1. α-ThC2 (C2/c): r2SCAN average second-order on-site IFC of Th atoms 180 N/m, average second-order on-site IFC of C atoms 344 N/m